crystal	case	method	remark	result
aqueous oxidation of the Si-Si bond of SiH2-SiH2 in the ring SiH2(SiH2)5 (a cluster model of amorphous silicon) by peracetic acid	3 further explicit waters, etchant at 1 mol/L, one-step oxidation	r2SCAN-D4/SMD//B3LYP-D4	this method missed its lab check	relative Gibbs energy of the pre-reactive complex (25 °C, separated reactants as zero) 28.8 kJ/mol; Gibbs energy of the transition state relative to the separated reactants (2 Si-O bonds form, Si-Si breaks, O-O breaks and 4 H transfers, 25 °C) 75.2 kJ/mol; product-complex free energy at 25 °C, referenced to the free reactants -437.6 kJ/mol
H3PO4-promoted aqueous-phase hydrolysis of the Si-O linkage in the Si(OH)3-OSi(OH)2F cluster representing SiO2	3 further explicit waters, etchant at 1 mol/L, associative path	ωB97M-V/C-PCM//B3LYP-D4	this method missed its lab check	relative Gibbs energy of the pre-reactive complex (25 °C, separated reactants as zero) 6.1 kJ/mol; ΔG of TS1 for Si-O bond formation at 25 °C with respect to the separate reactants 53.2 kJ/mol; Gibbs free energy of the intermediate (adduct) relative to the separated reactants at 25 °C 53.8 kJ/mol; ΔG_TS2 (Si-O breaking + 2 H transfers, T = 25 °C, relative to the free reactants) 65.4 kJ/mol; product-complex free energy at 25 °C, referenced to the free reactants 26.5 kJ/mol
Si(OSiH3)2(OH)–OH + H2O (aqueous Si–O cleavage, SiO2 cluster model)	3 further explicit waters, in pure water, associative path	LC-ωPBE-D3(BJ)/SMD//B3LYP-D4	this method missed its lab check	relative Gibbs energy of the pre-reactive complex (25 °C, separated reactants as zero) 12.7 kJ/mol; ΔG of TS1 for Si-O bond formation at 25 °C with respect to the separate reactants 59.2 kJ/mol; free energy of intermediate 1 (adduct) at 25 °C with respect to the separated reactants 48.8 kJ/mol; ΔG of the second intermediate vs. separated reactants (adduct, 25 °C) 89.4 kJ/mol; ΔG(separated reactants → adduct IM3) at 25 °C 50.8 kJ/mol; product-complex free energy at 25 °C, referenced to the free reactants 12.1 kJ/mol
combined attack of H3PO4 and H3O⁺ on a Si(OSiH3)3-OH cluster representing SiO2 with Si–O bond rupture in aqueous medium	3 further explicit waters, etchant at 1 mol/L, its parts already together, associative path	ωB97M-V/C-PCM//B3LYP-D4	this method missed its lab check	relative Gibbs energy of the pre-reactive complex (25 °C, separated reactants as zero) 33.4 kJ/mol; ΔG_TS1 referenced to the separate reactants (Si–O bond making and H transfer, T = 25 °C) 77.3 kJ/mol; Gibbs free energy of the intermediate (adduct) relative to the separated reactants at 25 °C 71.6 kJ/mol; product-complex free energy at 25 °C, referenced to the free reactants 28.4 kJ/mol
aqueous HF2⁻ cleaving the Si-O bond of Si(C(CH3)3)(OH)2-OSiH3 (low-k film or silane monolayer, cluster model)	3 further explicit waters, etchant at 1 mol/L, associative path	ωB97M-V/SMD//B3LYP-D4	this method missed its lab check	relative Gibbs energy of the pre-reactive complex (25 °C, separated reactants as zero) 15.6 kJ/mol; ΔG of TS1 for Si-F bond formation at 25 °C with respect to the separate reactants 70.8 kJ/mol; Gibbs free energy of the intermediate (adduct) relative to the separated reactants at 25 °C 57.0 kJ/mol; Gibbs free energy of TS2 (Si–O bond cleavage with H transfer) relative to the separated reactants at 25 °C 57.2 kJ/mol; product-complex free energy at 25 °C, referenced to the free reactants 4.9 kJ/mol
the aqueous cleavage of the Si-Si bond of SiH2(OH)-SiH3 (a cluster model of silicon) by NH2O⁻	3 further explicit waters, etchant at 1 mol/L, associative path	DLPNO-CCSD(T)/CBS//B3LYP-D4 plus ωB97M-V/SMD solvation	this method missed its lab check	relative Gibbs energy of the pre-reactive complex (25 °C, separated reactants as zero) -19.1 kJ/mol; ΔG of TS1 for Si-O bond formation at 25 °C with respect to the separate reactants 12.8 kJ/mol; free energy of intermediate 1 (adduct) at 25 °C with respect to the separated reactants -11.4 kJ/mol; Gibbs energy change from the separated reactants to transition state 2 (Si–Si bond scission) at 25 °C 13.6 kJ/mol; relative free energy of the bond-cleaved second intermediate bearing a new group on its center (25 °C, sum of isolated reactants set to zero) -5.1 kJ/mol; ΔG‡ for H transfer via TS3 measured from the separated reactants at 25 °C -1.7 kJ/mol
H2O2 oxidation of the Ge–Ge linkage of GeH2(GeH3)-GeH3 (a molecular model of germanium) in water	2 further explicit waters, etchant at 1 mol/L, one-step oxidation	ωB97M-V/C-PCM//B3LYP-D4	this method missed its lab check	relative Gibbs energy of the pre-reactive complex (25 °C, separated reactants as zero) 45.7 kJ/mol; transition-state Gibbs free energy relative to separated reactants, formation of 2 Ge-O bonds with Ge-Ge and O-O cleavage at 25 °C 172.5 kJ/mol; product-complex free energy at 25 °C, referenced to the free reactants -317.6 kJ/mol
F⁻-mediated splitting of Sc(OH)F(H2O)-NHSc(OH)2(H2O) (ScN model cluster) at its Sc–N bond under aqueous conditions	3 further explicit waters, etchant at 1 mol/L, a path on which the metal first binds the new group	r2SCAN-D4/SMD//B3LYP-D4	this method missed its lab check; includes the metal's uptake of water; the metal may hold too few waters; forms with a further bridge, which can be much lower, were left out	relative Gibbs energy of the pre-reactive complex (25 °C, separated reactants as zero) -60.8 kJ/mol; ΔG of TS1 for Sc-F bond formation at 25 °C with respect to the separate reactants -32.0 kJ/mol; free energy at 25 °C of the intermediate with the bond unbroken and a new non-aqua ligand on the metal centre, relative to the isolated reactants -87.6 kJ/mol; Gibbs free energy of TS2 (Sc–N bond cleavage with H transfer) relative to the separated reactants at 25 °C -42.2 kJ/mol; product-complex free energy at 25 °C, referenced to the free reactants -148.2 kJ/mol
the aqueous oxidation of the Si-Ge bond of SiH2(GeH3)-GeH3 (a cluster model of SiGe) by HOCl	3 further explicit waters, etchant at 1 mol/L, one-step oxidation	PBE0-D3(BJ)/SMD//B3LYP-D4	this method missed its lab check	relative Gibbs energy of the pre-reactive complex (25 °C, separated reactants as zero) 25.1 kJ/mol; Gibbs energy of the transition state relative to the separated reactants (Si-O forms, Ge-O forms, Si-Ge breaks, O-Cl breaks and H transfer, 25 °C) 89.1 kJ/mol; product-complex free energy at 25 °C, referenced to the free reactants -332.5 kJ/mol
attack of the HO2⁻ anion on the Si-N bond of the silicon nitride model cluster Si(NHSiH3)3-NH2 in aqueous solution, cleaving it with the O-O bond of the anion preserved	3 further explicit waters, etchant at 1 mol/L, associative path	PBE0-D3(BJ)/SMD//B3LYP-D4	this method missed its lab check	relative Gibbs energy of the pre-reactive complex (25 °C, separated reactants as zero) 10.3 kJ/mol; ΔG of TS1 for Si-O bond formation at 25 °C with respect to the separate reactants 41.3 kJ/mol; free energy of intermediate 1 (adduct) at 25 °C with respect to the separated reactants 24.7 kJ/mol; G(TS2) − G(separated reactants) for H transfer at 25 °C 40.1 kJ/mol; ΔG of the second intermediate vs. separated reactants (adduct, 25 °C) 15.5 kJ/mol; product-complex free energy at 25 °C, referenced to the free reactants -24.6 kJ/mol
F⁻ cleavage of the Si-O bond in SiH(CH3)2-OSiH3 in aqueous solution, a cluster representing a silylated oxide or low-k film	3 further explicit waters, etchant at 1 mol/L, associative path	r2SCAN-D4/SMD//B3LYP-D4	this method missed its lab check	relative Gibbs energy of the pre-reactive complex (25 °C, separated reactants as zero) 36.5 kJ/mol; ΔG of TS1 for Si-F bond formation at 25 °C with respect to the separate reactants 59.1 kJ/mol; Gibbs free energy of the intermediate (adduct) relative to the separated reactants at 25 °C 56.3 kJ/mol; Gibbs energy at 25 °C of the second transition state, where the silicon–oxygen bond breaks, referenced to infinitely separated reactants 64.2 kJ/mol; product-complex free energy at 25 °C, referenced to the free reactants 51.2 kJ/mol
Hf-O bond of Hf(OH)3-OZr(OH)3 (model cluster of doped or mixed HfO2) cleaved in water by H3PO4	3 further explicit waters, etchant at 1 mol/L, a path on which the metal first binds the new group	ωB97M-V/C-PCM//B3LYP-D4	this method missed its lab check; includes the metal's uptake of water; the metal may hold too few waters; forms with a further bridge, which can be much lower, were left out	relative Gibbs energy of the pre-reactive complex (25 °C, separated reactants as zero) -117.1 kJ/mol; ΔG of TS1 for Hf-O bond formation at 25 °C with respect to the separate reactants -120.7 kJ/mol; G_rel of the 1st intermediate (intact bond, new metal-bound group other than H2O, T = 25 °C, referenced to separated reactants) -184.6 kJ/mol; G(INT2) − G(separated reactants) at 25 °C (bond intact, new non-aqua ligand on the metal) -123.2 kJ/mol; Gibbs free energy change from the isolated reactants to transition state 3 (hafnium–oxygen bond scission) at 25 °C -115.2 kJ/mol; product-complex free energy at 25 °C, referenced to the free reactants -162.4 kJ/mol